First-principles data

| Crystal | Symmetry | Case | Functional | Remark | Result |
|---|---|---|---|---|---|
| surface-fluorinated (-111)-oriented monoclinic HfO<sub>2</sub> (fluorine areal density 18.3 nm⁻²) | - | F atom (bonded to C; one of 2 alike) of intact adsorbed CHF3, coverage 0.76 per nm² | PBEsol ΔSCF on r²SCAN+rVV10 geometries | not checked against measurements; the surface is metastable, as it has a lower form | core-level F 1s binding-energy shift (relative to F bonded to C in gaseous CHF3) -0.24 eV |
| transition state of the gas-phase protolysis TaH3Cp2 + CH3C(O)OH → TaH2(CH3C(O)O)Cp2 + H2 | - | singlet path | ωB97X-D3(BJ) | - | Ta-H distance (breaking bond) 1.86 Å; Ta-H Mayer bond order (breaking bond) 0.58; H-O distance (breaking bond) 1.17 Å; H-O Mayer bond order (breaking bond) 0.51; Ta-O distance (forming bond) 2.18 Å; Ta-O Mayer bond order (forming bond) 0.52 |
| hydroxylated wurtzite ZnO(0001), with 5.6 bridging OH per nm² | - | C atom (in C3H10NOSn; bonded to 3 H and N; one of 2 alike) of the adsorbed product of the step O-SnMe(NMe2)2* + H2O → O-SnMe(NMe2)(OH)* + HNMe2 (earlier: SnMe(NMe2)3 binds at O-H and loses NMe2 as HNMe2), coverage 0.92 per nm² | HSE06 ΔSCF on r²SCAN+rVV10 geometries | not checked against measurements; the slab has an unscreened polarization field; the product may have lower forms | core-level C 1s binding-energy shift (relative to C bonded to 3 H and N in gaseous SnMe(NMe2)3) -1.91 eV |
| w-aluminum nitride | - | Ti<sub>Al</sub>-Sc<sub>Al</sub> pair, charge 0, spin 1/2, about Cs symmetry, nucleus: Al with 4 N at 1.88 to 1.91 Å, 2.98 Å from the atom with the most spin, mean of 2 alike | DD-PBE0 on HSE06 geometries | the sign means little, as η is near 1 | quadrupole coupling eQVzz/h of ²⁷Al 2.66 MHz |
| pristine monoclinic ZrO<sub>2</sub>(-111) | - | Cl atom (bonded to 2 Zr of the surface) of reacted GeCl4 (split into Cl3Ge (on O and Zr) and Cl (on Zr)), coverage 0.75 per nm² | r²SCAN ΔSCF on r²SCAN+rVV10 geometries | its lab check passed, but had no case like this; other products may be lower | core-level Cl 2p3/2 binding energy (from the vacuum level of the adsorbate-free surface, calibrated to one measured line) 203.29 eV |
| amorphous In2O3 | - | O atom (bonded to 4 In; 3.38 Å from the defect) at interstitial H (charge -1; as a hydroxyl; nearest metals In at 2.5 Å, In at 2.6 Å, In at 2.8 Å, In at 2.8 Å and In at 3.0 Å) | r2SCAN | such values missed their lab check; a learned potential made the glass; it may ionize in a larger cell; metals trap two of the electrons, and in HSE06 such forms are almost never as stable as charge +1; includes a lasting rearrangement of the glass; the sign means little, as η is near 1 | quadrupole coupling C_Q of ¹⁷O 1.58 MHz; field-gradient asymmetry η 0.91 |
| elementary step SiH<sub>3</sub>N(CH<sub>3</sub>)<sub>2</sub>* → SiH<sub>2</sub>N(CH<sub>3</sub>)<sub>2</sub>* + H* on the Si termination of NbSi<sub>2</sub>(10-12) at 16.3 nm⁻² F precoverage | - | 1.53 nm² cell | optB88-vdW//rev-vdW-DF2 | the same calculation in rev-vdW-DF2 missed its lab check on clean surfaces' barriers; the layer has a lower arrangement that the search missed; the surface itself rearranges; the layer rearranges into a higher form than its reference, and a lower one may exist; may include a further rebuilding of the surface | energy of the transition state relative to the gas-phase reactant 0.37 eV |
| the gas-phase dissociative ionization e⁻ + TaCl4(NiPr2) → TaCl3(NiPr2) + Cl⁺ + 2 e⁻ | - | - | B2GP-PLYP-D3(BJ)//ωB97X-D3(BJ) | not checked against measurements | thermochemical threshold energy at 0 K 16.67 eV |
| a-InGaZnO (In:Ga:Zn = 3:2:1) | - | O atom (bonded to 2 In, 1 Ga and 1 Zn; 3.76 Å from the defect) at interstitial H (charge -1; as a hydroxyl; nearest metals Ga at 2.4 Å, In at 2.7 Å, Ga at 2.8 Å, Ga at 3.0 Å and Ga at 3.0 Å) | r2SCAN | such values missed their lab check; a learned potential made the glass; metals trap two of the electrons, and in HSE06 such forms are almost never as stable as charge +1 | quadrupole coupling C_Q of ¹⁷O 2.71 MHz; field-gradient asymmetry η 0.89 |
| tetragonal P42/nmc Hf<sub>0.5</sub>Zr<sub>0.5</sub>O<sub>2</sub> in which N replaces 3.12% and F replaces 3.12% of the anions | - | stress-free, one quasi-random Hf16Zr16O60N2F2 cell | PBEsol | not checked against measurements; the tetragonal cell is distorted, and is tetragonal only on average | mean optical permittivity 5.36 |
| gaseous Mn(SiH3)(CO)5 | - | name: pentacarbonyl(silyl)manganese | r²SCAN-D4//ωB97X-D3(BJ) | not checked against measurements | adiabatic electron affinity 0.99 eV; anion vertical detachment energy 2.55 eV |
| cyclo[C(CH<sub>3</sub>)CH(SiI<sub>2</sub>)CHCHCH]/ScSi(010), Sc/Si termination, axes c < a < b | - | - | rev-vdW-DF2 | some starts fell apart, so it may be short-lived | longest Si-I bond length within the adsorbate 2.80 Å |
| surface reaction Si<sub>3</sub>H<sub>8</sub>* → SiH<sub>3</sub>SiHSiH<sub>3</sub>* + H* on silicon-terminated NiSi<sub>2</sub>(111) precovered with 5.2 CH<sub>2</sub>CHCH<sub>2</sub>/nm² | - | 1.15 nm² cell | rev-vdW-DF2 | not checked against measurements; the surface itself rearranges; the layer has a lower arrangement that the search missed; the search may have missed a lower arrangement of the layer | reaction energy (each species adsorbed separately) 0.35 eV |
| Si(111), with one OH on each top Si atom | - | etch step (*Si)3Si(OH) + HF(g) + HF(g) → (*Si)3SiF + HF(g) + H2O(g) (HF replacing OH, with a second HF as the proton's relay), 1.15 nm² cell | r²SCAN+rVV10 | - | zero-point correction to the activation barrier (from the adsorbed state) 0.02 eV; zero-point correction to the transition-state energy (relative to the separated reactants) 0.17 eV; zero-point correction to the co-adsorption energy of both molecules before reaction 0.15 eV; zero-point correction to the reaction energy (from the separated reactants to the separated products) 0.01 eV |
| PbZrO3 | Pbam | interstitial Na, with the pure elements as reservoirs | rev-vdW-DF2 with HSE06 band edges | a lower state may be missing; not checked against measurements | formation energy with Fermi level in mid gap 0.28 eV; most stable charge with Fermi level in mid gap 1 e |
| gas-phase oxidative addition RhCp + PH3 → RhH(PH2)Cp | - | - | ωB97X-D3(BJ) | - | Hirshfeld charge on the Rh in the product 0.18 e |
| unsupported (11-20) nanosheet of 10 cation layers taken from the wurtzite polymorph of GaN (P6_3mc) | - | with 3 H2O taken up on each face per 29 Å² cell | one-shot HSE06 on r²SCAN+rVV10 orbitals and geometries | this method missed its lab check; sensitive to the arrangement of H; the k-mesh can miss a band edge | ionisation energy (from the bulk band edge, mean of both faces) 6.23 eV |
| m-Hf<sub>0.5</sub>Zr<sub>0.5</sub>O<sub>2</sub> (space group P21/c) with substitutional Y at 6.25% of cation sites and H at 3.12% of anion sites | - | stress-free, one quasi-random Hf15Zr15Y2O62H2 cell | r²SCAN+rVV10 | - | monoclinic angle 99.2 degrees; volume per cation site 34.98 Å³ |
| gaseous i-C3F7 | - | name: heptafluoroisopropyl radical | binary-encounter-Bethe (BEB) theory on G0W0 levels//ωB97X-D3(BJ) | not checked against measurements | total electron-impact ionization cross section at 100 eV 12.2 Å²; total electron-impact ionization cross section at 200 eV 11.4 Å²; total electron-impact ionization cross section at 500 eV 7.69 Å²; total electron-impact ionization cross section at 1000 eV 4.93 Å² |
| amorphous gallium zinc oxide with an atomic Ga:Zn ratio of 2:1 | - | Ga atom (neighbours O at 1.83, 1.83, 1.85 and 1.89 Å; nearest metal Ga at 2.85 Å; 3.35 Å from the defect) at interstitial H (charge +1; as a hydroxyl; nearest metals Zn at 2.4 Å, Ga at 2.5 Å, Ga at 2.8 Å, Ga at 2.8 Å and Ga at 2.9 Å) | HSE06 on r²SCAN geometries | such values missed their lab check; a learned potential made the glass; includes a lasting rearrangement of the glass | quadrupole coupling C_Q of ⁷¹Ga 16.9 MHz; field-gradient asymmetry η 0.84 |
| Hf-substituted tetragonal MoSi<sub>2</sub>(110) (one Mo site, 2.3 Å below the Mo/Si-terminated surface) | - | - | rev-vdW-DF2 | this method missed its lab check on pure metals | substitution energy (Hf taken from solid Hf, Mo returned to solid Mo) 0.76 eV; segregation energy (from the like site 4.6 Å deep, negative if this site is favored) -0.16 eV |
| amorphous indium gallium oxide with an atomic In:Ga ratio of 1:1 | - | Ga atom (bonded to 4 O at 1.83 to 1.87 Å), defect-free, quenched sample 8 | r2SCAN | such values missed their lab check; a learned potential made the glass | quadrupole coupling C_Q of ⁷¹Ga -17.5 MHz; field-gradient asymmetry η 0.73 |
| bare C54-TiSi2(001) | - | surface Ti atom (bonded to 8 Si, and to Si and Br of the adsorbate; level with the adsorbate-free surface's top heavy atom; one of 2 alike) beside reacted SiBr4 (split into Br2Si (on Si and Ti) and 2 × Br (on Ti)), coverage 0.64 per nm² | PBEsol ΔSCF on r²SCAN+rVV10 geometries | its lab check passed, but had no case like this; the thin slab distorts; the surface is metastable, as it has a lower form; other products may be lower | core-level Ti 2p3/2 binding-energy shift (relative to the substrate's own line) 0.41 eV |
| gaseous InOBr | - | name: bromooxoindium | binary-encounter-Bethe (BEB) theory on G0W0 levels//ωB97X-D3(BJ) | not checked against measurements | electron energy at the peak of the ionization cross section 75 eV |
| (101)-oriented α-cristobalite SiO<sub>2</sub> with a single-silanol surface concentration of 4.9 × 10¹⁴ cm⁻² | - | Cl atom (in Cl2Hf; bonded to Hf; accepting an H bond from O; one of 2 alike) of the adsorbed product of the step O-HfCl3* + H → O-HfCl2* + HCl (earlier: HfCl4 binds at O-H and loses Cl as HCl), coverage 0.61 per nm² | r²SCAN ΔSCF on r²SCAN+rVV10 geometries | its lab check passed, but had no case like this; the product may have lower forms | core-level Cl 2p3/2 binding energy (from the vacuum level of the adsorbate-free surface, calibrated to one measured line) 204.34 eV |
| a-InGaZnO (In:Ga:Zn = 2:1:3) | - | Ga atom (bonded to 4 O; to 5 O without the defect; 2.44 Å from the defect) at an O vacancy (charge +2; the missing O was bonded to 2 Ga and 2 Zn; nearest metals Ga at 2.1 Å, Zn at 2.2 Å, Zn at 2.4 Å, Ga at 2.4 Å and Zn at 3.2 Å) | r2SCAN | such values missed their lab check; a learned potential made the glass | quadrupole coupling C_Q of ⁷¹Ga 30.3 MHz; field-gradient asymmetry η 0.53 |
| gaseous GaMe2(Me-amd) | - | name: (N,N'-dimethylacetamidinato)dimethylgallium | G0W0@ωB97X-D3(BJ)//ωB97X-D3(BJ) | not checked against measurements | binding energy of occupied level 14 (counted from the highest, with levels of like energy grouped) 16.4 eV; binding energy of occupied level 15 (counted from the highest, with levels of like energy grouped) 16.5 eV; binding energy of occupied level 16 (counted from the highest, with levels of like energy grouped) 17.5 eV; binding energy of occupied level 17 (counted from the highest, with levels of like energy grouped) 21.2 eV; binding energy of occupied level 18 (counted from the highest, with levels of like energy grouped) 23.1 eV; binding energy of occupied level 19 (counted from the highest, with levels of like energy grouped) 24.0 eV |
| alpha-alumina | R-3c, No. 167 | point defect La<sub>Al</sub>, in its lowest form at each charge | HSEsol | not checked against measurements | lowest principal value of the elastic dipole (positive if it expands the crystal) (charge 0) 17.7 eV; middle principal value of the elastic dipole (positive if it expands the crystal) (charge 0) 35.0 eV; highest principal value of the elastic dipole (positive if it expands the crystal) (charge 0) 35.0 eV |
| Ge-Ge bond scission of the Ge model cluster GeH(GeH<sub>3</sub>)(OH)-GeH<sub>3</sub> by HF in the presence of H<sub>3</sub>O⁺ in water | - | 3 further explicit waters, etchant at 1 mol/L, its parts already together, associative path | PBE0-D3(BJ)/SMD//B3LYP-D4 | this method missed its lab check | Gibbs energy of the reactant complex relative to the separated reactants (25 °C) 3.5 kJ/mol; Gibbs energy of the first transition state relative to the separated reactants (Ge-F forms and H transfer, 25 °C) 16.3 kJ/mol; Gibbs energy of the first intermediate relative to the separated reactants (adduct, 25 °C) 13.4 kJ/mol; Gibbs energy of the second transition state relative to the separated reactants (Ge-Ge breaks, 25 °C) 144.3 kJ/mol; Gibbs energy of the second intermediate relative to the separated reactants (with the bond broken and a new group on the center, 25 °C) 140.3 kJ/mol; Gibbs energy of the product complex relative to the separated reactants (25 °C) 7.3 kJ/mol |
| SnF<sub>4</sub> (001) surface | - | reaction Sn(OCH3)3* + F* + Si(CH3)3(OCH3)(g) → Sn(OCH3)4* + SiF(CH3)3(g) at a top Sn atom (originally bonded to 6 F), 1.65 nm² cell | ωB97M-V//r²SCAN+rVV10 | not checked against measurements; a state may be metastable | reaction energy of the ligand's uptake 0.06 eV |
| Ru diffusion in bulk Cu | - | - | r2SCAN | this method missed its lab check | activation energy including any defect formation 2.39 eV |
| Ge(110) with one F bonded to every outermost Ge atom | - | etch step (*Ge)(*GeF)2GeF + F(g) → (*Ge)(*GeF)GeF2 + *GeF• (F• breaking the Ge-Ge chain bond), 1.36 nm² cell | r²SCAN+rVV10 | - | length of the new Ge-F bond in the product 1.82 Å |